First-principles data

Compound & Symmetry & Method & Average distance from Li to its 8 nearest neighbors [Å] \\
\hline
Li$_{3}$Ca$_{2}$Sc$_{3}$ & #38 & PBEsol & 3.193 \\